Simulation summary

| compound | symmetry | system | theory | remark | result |
|---|---|---|---|---|---|
| Hf36MoSn18P17 | P-3m1 | - | r²SCAN | - | bulk elastic modulus 119 GPa |
| KCuTe | P6_3/mmc | - | r²SCAN | - | mass per unit volume 4.45 g/cm³; formation energy with respect to competing phases -4 meV atom⁻¹; crystal binding energy relative to isolated atoms 3.04 eV/atom |
| GaAl8 | I4/mmm | - | r²SCAN | - | area fraction of {001} facets in the Wulff shape 5 % |
| SrGaAs | Pnma | (101) surface | r²SCAN | - | Ead (intact H2, r2SCAN) -0.09 eV |
| UMn4Al8 | I4/mmm | - | r²SCAN | - | ΔHf -0.31 eV/atom |
| AgGa5S8 | P-42m | - | HSE | - | calculated energy gap 2.33 eV |
| Cu2CdGeTe2S2 | C2 | - | HSE | - | calculated energy gap 1.04 eV |
| AgCdInS3 | Cm | - | the study of doping limits (r²SCAN+rVV10, against HSE06's band edges) | - | depth of the n-type pinning level below the bottom of the conduction band 0.17 eV; EF − EV at the p-type doping limit 0.35 eV |
| orthorhombic silver indium disulfide | - | (010) facet | r²SCAN | - | surface energy per unit area 0.42 J/m^2 |
| Hf4ZrN4 | I4/m | (001) surface | r²SCAN | - | Ead (intact H2, r2SCAN) -0.19 eV |
| Zr5Sn3N | P63/mcm | (11-22) surface | r²SCAN | on (11−22), next to Zr | energy of dissociatively adsorbed H2 with adjacent fragments, using the r²SCAN functional -1.64 eV |
| zinc-blende BP | F-43m | N on P's site | the study of a defect (r²SCAN, against HSE06's band edges) | - | defect formation energy E_f (EF at midgap, most favorable chemical potentials) 3.09 eV |